Computed values

Within r²SCAN, an O atom (bonded to 1 In and 2 Ga; 3.37 Å from the defect) at interstitial H (charge +1; as a hydroxyl; nearest metals Ga at 2.5 Å, Ga at 2.5 Å, Zn at 2.6 Å, In at 2.9 Å and In at 3.2 Å) in amorphous InGaZnO4 of low density (4.75 g/cm³) (remark: not checked against measurements; a learned potential made the glass; the structure isn't a minimum in HSE06; without the cell's charged background, about 0.2 eV higher per unit of positive charge; with the core hole its sign may differ) is found to have an initial-state chemical shift of the O 1s binding energy from its mean in the defect-free film of 0.27 eV and an initial-state O 1s core-level binding energy shift relative to the same atom in the defect-free structure of 0.08 eV.